Calculated properties

At the r2SCAN+rVV10 level, a substrate-free HfO$_2$ film 8 cation layers thick, cut parallel to the (100) plane of the tetragonal P42/nmc crystal (each surface loses 1 O per 37 Å² cell and gains 2 Cl per O lost, hkl referred to a 3.6 × 3.6 × 5.2 Å cell) (remark: not checked against measurements; it may have no barrier to the lower form; only metastable) shows a change from the bulk in the spacing between cation layers 1 and 2 (counted from the surface, mean of both faces) of -11.5 %, a change from the bulk in the spacing between cation layers 2 and 3 (counted from the surface, mean of both faces) of 5.8 %, a change from the bulk in the spacing between cation layers 3 and 4 (counted from the surface, mean of both faces) of 0.2 % and a change from the bulk in the spacing between cation layers 4 and 5 (counted from the surface, mean of both faces) of -0.4 %.
At the r2SCAN+rVV10 level, a Pca2_1 ZrO$_2$ (111) slab in vacuum (3 cation layers) (polar along c, each face carrying 4 × 2 F in place of 4 O per 46 Å²) (remark: not checked against measurements; it may have no barrier to the lower form; only metastable) shows a change from the bulk in the spacing between cation layers 1 and 2 (counted from the polarization's positive face) of 7.9 % and a change from the bulk in the spacing between cation layers 2 and 3 (counted from the polarization's positive face) of 4.6 %.
According to r2SCAN+rVV10, a free-standing (100) film of 12 cation layers cut from rock salt (Fm-3m) GaN (bare) (remark: this method missed its lab check) has a change from the bulk in the spacing between cation layers 1 and 2 (counted from the surface, mean of both faces) of -2.6 %, a change from the bulk in the spacing between cation layers 2 and 3 (counted from the surface, mean of both faces) of 0.4 %, a change from the bulk in the spacing between cation layers 3 and 4 (counted from the surface, mean of both faces) of -0.2 %, a change from the bulk in the spacing between cation layers 4 and 5 (counted from the surface, mean of both faces) of -0.1 %, a change from the bulk in the spacing between cation layers 5 and 6 (counted from the surface, mean of both faces) of -0.1 % and a change from the bulk in the spacing between cation layers 6 and 7 (counted from the surface, mean of both faces) of -0.1 %.
According to r2SCAN+rVV10, a free-standing (100) slab of monoclinic (P21/c) Hf$_{0.5}$Zr$_{0.5}$O$_2$ with 6 cation layers (Hf and Zr on alternate atomic planes, top and bottom surfaces each with 1 O exchanged for 1 NH per 27 Å² cell) (remark: not checked against measurements) has a change from the bulk in the spacing between cation layers 1 and 2 (counted from the surface, mean of both faces) of -5.3 %, a change from the bulk in the spacing between cation layers 2 and 3 (counted from the surface, mean of both faces) of -0.2 % and a change from the bulk in the spacing between cation layers 3 and 4 (counted from the surface, mean of both faces) of -0.2 %.
According to r2SCAN+rVV10, an unsupported orthorhombic TiO$_2$(001) film (α-PbO$_2$ type, Pbcn, 7 cation layers) (hkl relative to a 4.5 Å × 5.5 Å × 4.9 Å cell, unpassivated) (remark: this method missed its lab check) has a change from the bulk in the spacing between cation layers 1 and 2 (counted from the surface, mean of both faces) of -3.1 %, a change from the bulk in the spacing between cation layers 2 and 3 (counted from the surface, mean of both faces) of 1.7 % and a change from the bulk in the spacing between cation layers 3 and 4 (counted from the surface, mean of both faces) of -0.5 %.
According to r2SCAN+rVV10, free-standing Al$_2$O$_3$(100) (θ parent phase, C2/m, thickness of 5 cation layers) (hkl relative to a 11.8 Å × 2.9 Å × 5.6 Å cell, unpassivated) (remark: this method missed its lab check) has a change from the bulk in the spacing between cation layers 1 and 2 (counted from the face with the higher vacuum level) of 3.8 %, a change from the bulk in the spacing between cation layers 2 and 3 (counted from the face with the higher vacuum level) of 0.1 %, a change from the bulk in the spacing between cation layers 3 and 4 (counted from the face with the higher vacuum level) of -0.4 % and a change from the bulk in the spacing between cation layers 4 and 5 (counted from the face with the higher vacuum level) of -0.1 %.
At the r2SCAN+rVV10 level, a free-standing (111) film of 5 cation layers cut from cubic (fluorite, Fm-3m) CeO2 (with 5 H2O taken up on each face per 51 Å² cell) (remark: not checked against measurements) shows a change from the bulk in the spacing between cation layers 1 and 2 (counted from the surface, mean of both faces) of -0.3 % and a change from the bulk in the spacing between cation layers 2 and 3 (counted from the surface, mean of both faces) of 0.0 %.
According to r2SCAN+rVV10, a free-standing (001) film of 6 cation layers cut from α-PbO2-type (Pbcn) GeO2 (indexed on a 4.3 × 5.3 × 4.8 Å cell, bare) (remark: this method missed its lab check) has a change from the bulk in the spacing between cation layers 1 and 2 (counted from the surface, mean of both faces) of 1.9 %, a change from the bulk in the spacing between cation layers 2 and 3 (counted from the surface, mean of both faces) of 0.7 % and a change from the bulk in the spacing between cation layers 3 and 4 (counted from the surface, mean of both faces) of -0.3 %.
According to r2SCAN+rVV10, a free-standing wurtzite (P6_3mc) AlN(11$\bar{2}$0) slab with 16 cation layers (clean surface) (remark: this method missed its lab check) has a change from the bulk in the spacing between cation layers 1 and 2 (counted from the surface, mean of both faces) of -15.0 %, a change from the bulk in the spacing between cation layers 2 and 3 (counted from the surface, mean of both faces) of 3.9 %, a change from the bulk in the spacing between cation layers 3 and 4 (counted from the surface, mean of both faces) of -1.0 %, a change from the bulk in the spacing between cation layers 4 and 5 (counted from the surface, mean of both faces) of 0.4 %, a change from the bulk in the spacing between cation layers 5 and 6 (counted from the surface, mean of both faces) of -0.1 % and a change from the bulk in the spacing between cation layers 6 and 7 (counted from the surface, mean of both faces) of 0.0 %.
At the r2SCAN+rVV10 level, an unsupported MgO(100) film (NaCl structure, Fm-3m, 8 cation layers) (2×2 slab, coverage of 2 H$_2$O per 35 Å² on each face) (remark: not checked against measurements) shows a change from the bulk in the spacing between cation layers 1 and 2 (counted from the surface, mean of both faces) of -0.5 %, a change from the bulk in the spacing between cation layers 2 and 3 (counted from the surface, mean of both faces) of 0.1 %, a change from the bulk in the spacing between cation layers 3 and 4 (counted from the surface, mean of both faces) of 0.0 % and a change from the bulk in the spacing between cation layers 4 and 5 (counted from the surface, mean of both faces) of -0.1 %.